{"compound": "Ca₄LaSe₅", "system": "thin (001)-oriented layer, ~15 Å thick ({100} of the parent cubic lattice), outermost Ca replaced by Mg", "method": "GGA-PBEsol", "work function [eV]": 3.82}
{"compound": "Fe₃PtNi₂", "space_group": "Cmmm", "system": "(100) surface plane, film thickness 7.2 Å", "method": "DFT-LDA", "work function [eV]": 4.79}
{"compound": "Hf₂Rh₂In", "space_group": "P4/mbm", "system": "(100) surface plane, film thickness 7.5 Å", "method": "N12", "work function [eV]": 3.56}
{"compound": "ScTiAg₄", "space_group": "P4/mmm", "system": "(101) surface plane, film thickness 12.8 Å", "method": "HSE12", "work function [eV]": 4.11}
{"compound": "ZnIn2S4", "system": "Cd substituting for In (4-fold site) in a sheet, 1 in 8", "method": "GGA-PBEsol", "remark": "doubtful", "work function [eV]": 5.61}
{"compound": "PdCuSn₂", "space_group": "P3̄m1", "system": "(112̄0) surface plane, film thickness 6.1 Å", "method": "HSE", "remark": "doubtful", "work function [eV]": 4.17}
{"compound": "IrRh₂Ni₂Al₅", "space_group": "R3m", "system": "(112̄0) surface plane, film thickness 4.2 Å", "method": "GGA-PBEsol", "work function [eV]": 4.88}
{"compound": "VPtS₂Se₂", "space_group": "C2/m", "system": "two-dimensional crystal, 2L", "method": "rVV10", "work function [eV]": 5.62}
{"compound": "ZrAgZn₂", "space_group": "Fm3̄m", "system": "(110) surface plane, film thickness 6.8 Å", "method": "r²SCAN", "work function [eV]": 4.30}
{"compound": "Au₃Ag₂In", "space_group": "P6̄m2", "system": "(112̄0) surface plane, film thickness 8.9 Å", "method": "HSE12s", "work function [eV]": 4.34}
{"compound": "Ni₄AgAl₅", "space_group": "P4/mmm", "system": "(110) surface plane, film thickness 6.1 Å", "method": "HSE", "work function [eV]": 4.76}
{"compound": "Ti₂BN", "space_group": "Cmcm", "system": "(100) surface plane, film thickness 7.8 Å", "method": "GGA-PBEsol", "work function [eV]": 3.76}
{"compound": "MnRhCoZn", "space_group": "F4̄3m", "system": "(110) surface plane, film thickness 4.1 Å", "method": "HSE", "work function [eV]": 4.19}
{"compound": "TiTaZnC", "space_group": "R3m", "system": "(112̄0) surface plane, film thickness 6.1 Å", "method": "HSE", "work function [eV]": 3.07}
{"compound": "Cu₃In", "space_group": "I4/mmm", "system": "(100) surface plane, film thickness 3.8 Å", "method": "GGA-PBEsol", "work function [eV]": 4.32}
{"compound": "Sc₆Sb₅Se", "space_group": "C2/m", "system": "(010) surface plane, film thickness 18.3 Å", "method": "r²SCAN", "work function [eV]": 4.18}